First-principles data

GGA-PBEsol predicts that an ultrathin sheet of I$_2$Pb has an average electron effective mass of 0.25 mₑ.
optB88-vdW predicts that Cd$_3$S$_3$Se$_2$Zn$_2$ [Cm, no. 8] has an average electron effective mass of 0.10 mₑ.
RPBE predicts that wurtzite BP [P63mc] (-1% biaxial strain in the (0001) plane) has an average electron effective mass of 0.35 mₑ. Experiment gives unstrained BP (zincblende, F-43m) an electron mass of 0.67 m_e (300 K).
r2SCAN+D3(BJ) gives AlB$_5$N$_6$ [Amm2, no. 38] (remark: doubtful) an average electron effective mass of 0.79 mₑ.
r2SCAN+rVV10 predicts that Al$_4$GaInN$_6$ [Cm, no. 8] has an average electron effective mass of 0.27 mₑ.
PBE+D3(BJ) predicts that PtS$_4$Ti [P2/m, no. 10] (remark: doubtful: the gap is so narrow that the bands may be inverted) has an average electron effective mass of 0.41 mₑ.
GGA-PBEsol predicts that O$_2$Si [P1, no. 1] (ε$_{biax}$ = -1% in the (001) plane) has an average electron effective mass of 0.58 mₑ. As measured, O2Si (amorphous) has an electron mass of 0.5 m_e (film, tunnelling effective mass, thermally grown thin oxide, Fowler-Nordheim tunnelling).
GGA-PBEsol gives PbS$_2$Zn [Cm, no. 8] (ε$_{biax}$ = -0.75% in the (010) plane) an average electron effective mass of 0.43 mₑ.
r2SCAN+D3(BJ) predicts that Ta2NbVO10 [Amm2] (remark: doubtful) has an average electron effective mass of 1.46 mₑ.
GGA-PBEsol gives SiGe2N4 [P21/m] (+2.25% shear strain between [001] and [010]) an average electron effective mass of 0.33 mₑ.
GFN1-xTB (tight binding) predicts that 14H-CSi has an average electron effective mass of 0.63 mₑ. Measurements on CSi (phase not stated) find an electron mass of 0.6 m_e (mean value).
r²SCAN gives C$_2$K$_2$Pt [P$\bar{3}$m1, no. 164] an average electron effective mass of 0.26 mₑ.